We ran HSE06 on a (100) slab of InPt$_2$Sc$_2$ (space group P4/mbm) (11.3-Å-thick slab) and found that its work function φ is 3.40 eV. We ran MACE-MPA-0 (machine-learned potential) on Al$_4$IrNi$_2$Ru (space group R$\bar{3}$m) and found that its elastic tensor component C$_{44}$ is 62.87 GPa, its Poisson's ratio (Voigt–Reuss–Hill average) is 0.337, its isotropic aggregate V$_P$ is 5.950 km/s, its speed of sound (shear waves, polycrystal) is 2.949 km/s and its θ$_D$^el is 419.7 K. We ran PET-MAD-S 1.6 (machine-learned potential) on a (100) slab of Br$_5$CsRb$_4$ (space group Immm) (9.8-Å-thick slab) and found that its surface formation energy is 0.23 J m⁻². We ran r²SCAN on a (100) slab of BiCuS$_2$ (space group Fdd2) (5.7-Å-thick slab) and found that its VBM depth below vacuum is 4.96 eV. When a (11$\bar{2}$0) slab of CNNb$_2$ (space group P3m1) (7.7-Å-thick slab) is calculated with PBEsol, the surface formation energy is 2.92 J m⁻². When a (010) slab of ClCs$_2$HO (space group P2$_1$/m) (9.3-Å-thick slab) is calculated with r²SCAN, the VBM depth below vacuum is 4.76 eV. When Au$_2$Ta$_3$ (space group I4/mmm) is calculated with PET-MAD-S 1.6 (machine-learned potential), the polycrystalline shear modulus in the Voigt-Reuss-Hill approximation is 62.94 GPa, the Young's modulus (Voigt–Reuss–Hill average) is 169.2 GPa, the elastic tensor component C$_{11}$ is 218.0 GPa, the elastic tensor component C$_{12}$ is 171.9 GPa, the elastic tensor component C$_{13}$ is 145.6 GPa and the elastic tensor component C$_{33}$ is 267.9 GPa. When MgCdS2 (space group P-4m2) is calculated with PBEsol+D3(BJ), the polycrystalline shear modulus in the Voigt-Reuss-Hill approximation is 16.26 GPa, the Young's modulus (Voigt–Reuss–Hill average) is 44.89 GPa, the energy relative to the composition-weighted average of CdS and MgS in their F$\bar{4}$3m forms is -0.757 meV per atom, the Poisson's ratio (Voigt–Reuss–Hill average) is 0.380, the isotropic aggregate V$_P$ is 4.859 km/s and the speed of sound (shear waves, polycrystal) is 2.135 km/s. When Pt substituting for Ni (next to 6 Fe, 4 Mn and 4 Ni) in MnFe3Ni2 (space group P4mm) (12.5% Pt) is calculated with AM05, the mean density of states in a window of roughly ±0.4 eV centred on E$_F$ is 1.185 states/eV per atom, the electron spin polarization in an energy window around E$_F$ is -37.77 %, the cell spin magnetic moment is 50.15 μ_B and the largest atomic spin magnetic moment is 3.071 μ_B. We ran PBEsol on Cu5SnAs (space group P4/mmm) and found that its mean density of states in a window of roughly ±0.4 eV centred on E$_F$ is 0.267 states/eV per atom. When tin-site silver (AgSn) in 4H-tin disulfide (1/8 substitution) is calculated with vdW-DF-cx, the ΔE$_{sub}$ is 2.53 eV. We ran HSE06 on tellurium-site antimony (SbTe) (site 1 of 4) in CuGa$_5$Te$_8$ (space group C2) (1/24 substitution) (remark: doubtful: it includes the strain energy of another functional's geometry) and found that its ΔE$_{sub}$ is 1.12 eV. We ran LDA on C$_2$NiSc (space group P4/nmm) and found that its mean density of states in a window of roughly ±0.2 eV centred on E$_F$ is 0.427 states/eV per atom. When AgCu$_{16}$Li (space group C2/m) is calculated with HSE06, the E$_{form}$ is 0.01 eV atom⁻¹. We ran HISS on TaNb3Ru (space group Cm) (remark: doubtful: it includes the strain energy of another functional's geometry) and found that its energy relative to the composition-weighted average of Nb$_4$Ru and Ta$_4$Ru in their R$\bar{3}$m forms is 22.60 meV per atom. We ran SG4 on O$_4$Rb$_3$Tc (space group I$\bar{4}$2m) and found that its elastic tensor component C$_{44}$ is 9.96 GPa, its highest zone-center phonon frequency of the computed cell is 784.0 cm-1, its Poisson's ratio (Voigt–Reuss–Hill average) is 0.334, its isotropic aggregate V$_P$ is 3.111 km/s, its speed of sound (shear waves, polycrystal) is 1.553 km/s and its θ$_D$^el is 187.6 K. When the (10-10) surface of Zr2TiAl3 (space group P63/mmc) (9.3 Å film) is calculated with r2SCAN+SOC (remark: doubtful: it includes the strain energy of another functional's geometry), the surface formation energy is 1.72 J m⁻². When the (11-20) surface of KIrSe2 (space group R-3m) (11.6 Å film) is calculated with r2SCAN+SOC (remark: doubtful: it includes the strain energy of another functional's geometry), the surface formation energy is 0.80 J m⁻². When a (100) slab of Al$_4$Pu (space group Imma) (4.4-Å-thick slab) is calculated with r²SCAN (remark: not the ground state), the work function φ is 3.64 eV. When carbon-site chlorine (ClC) (site 2 of 2) in C$_3$Ga$_2$Ta$_5$ (space group R$\bar{3}$m) (16.7% Cl-doped) is calculated with r²SCAN, the mean density of states in a window of roughly ±0.4 eV centred on E$_F$ is 0.343 states/eV per atom. When NbS$_4$W (space group P2/m) is calculated with PBEsol+DMFT, the computed energy gap is 0.00 eV. When Cs2SnBrI3 (space group Immm) is calculated with HSE06, the average volume per atom is 50.8 A^3/atom. When a (110) slab of FePtSc$_2$ (space group P4/mmm) (4.5-Å-thick slab) is calculated with PBEsol, the mean density of states in a window of roughly ±0.2 eV centred on E$_F$ is 0.904 states/eV per atom. When a (10$\bar{1}$0) slab of Cu$_2$IrMg$_3$ (space group P$\bar{3}$m1) (3.8-Å-thick slab) is calculated with rev-vdW-DF2 (remark: doubtful), the mean density of states in a window of roughly ±0.2 eV centred on E$_F$ is 0.307 states/eV per atom. We ran GAM on the (010) surface of WMoGeSi3 (space group Cmcm) (4.0 Å film) and found that its mean density of states in a window of roughly ±0.2 eV centred on E$_F$ is 0.972 states/eV per atom. When a neutral arsenic vacancy (VAs) (7-fold site) in As$_3$Ba$_2$Cd$_2$ (space group C2/m) (cell size N$_{atoms}$ = 42) is calculated with r²SCAN, the mean radial displacement of the defect's first coordination shell (positive outward) is -0.062 Å and the maximum displacement of a host atom from its unrelaxed position is 0.340 Å. When Ca6Mg2N (space group Fm-3m) is calculated with HSE06, the mean density of states in a window of roughly ±0.4 eV centred on E$_F$ is 0.635 states/eV per atom. We ran OFR2 on a neutral palladium vacancy (VPd) in AlAu$_3$Pd (space group C2/m) (cell size N$_{atoms}$ = 30) and found that its mean density of states in a window of roughly ±0.4 eV centred on E$_F$ is 0.316 states/eV per atom. When Ni$_9$Ti$_2$Zr (space group R$\bar{3}$m) is calculated with HSE06, the computed energy gap is 0.00 eV. When a (010) film of CaPb2Te3 (about 10 Å thick, with Zn for the outermost Ca) is calculated with HSE06, the E$_{vac}$ − E$_{CBM}$ is 4.29 eV. When a (10$\bar{1}$1) slab of hexagonal vanadium diboride (7.8-Å-thick slab) is calculated with mBEEF (remark: doubtful: it includes the strain energy of another functional's geometry), the surface formation energy is 2.19 J m⁻². We ran vdW-DF on Ca$_2$GeSnSr$_4$Te$_8$ (space group C2/m) and found that its computed energy gap is 1.80 eV.